Computed values

tetragonal FeTe, free-standing 2D crystal, 3 layers thick / rev-vdW-DF2 / mean nearest-neighbour distance 2.560 Å / vertical distance between the top and bottom atoms 16.76 Å / avg. interlayer spacing 6.540 Å
GeSiO4 (C2221), (110) surface, 15.0 Å film / DFT-LDA / electron affinity 4.33 eV